## NiAl2, (100) film, about 8 Å thick ({100} on the underlying tetragonal axes), with In for the outermost Al
HSE06 results
theoretical VBM–CBM gap: 0.00 eV

## SrAuAg (Pnma), (110) surface, 4.0 Å film
PBEsol results
theoretical VBM–CBM gap: 0.00 eV

## CsBeCl3 (C2/m), (110) surface, 7.0 Å film
HSE12 results
theoretical VBM–CBM gap: 6.74 eV

## Be2MgZnGe4N8 (Pm)
PBEsol results
theoretical VBM–CBM gap: 1.70 eV

## rock-salt plutonium monotelluride
HSEsol results
theoretical VBM–CBM gap: 0.00 eV

## nickel phosphorus triselenide (C2/m), two-dimensional crystal, 2 layers
HSE06 results
remark: not the ground state
theoretical VBM–CBM gap: 1.64 eV
observed: bulk NiPSe3 (C2/m): optical gap = 1.2 eV

## PtPdNi2 (R3m)
PBEsol results
theoretical VBM–CBM gap: 0.00 eV

## Ca3PdCu, (010)-cut slab, about 8 Å thick (on the ordered crystal's own axes)
HSE03 results
theoretical VBM–CBM gap: 0.00 eV

## Fe6Co (R-3m)
HISS results
theoretical VBM–CBM gap: 0.00 eV

## MgZn4S4Se (Imm2), (100) surface, 5.8 Å film
HSEsol results
theoretical VBM–CBM gap: 3.09 eV

## BaNiGa2 (Cmcm)
HSE06 results
theoretical VBM–CBM gap: 0.00 eV

## Ag3Te2 (P-42_1m), (001) surface, 10.2 Å film
HSE03 results
theoretical VBM–CBM gap: 0.00 eV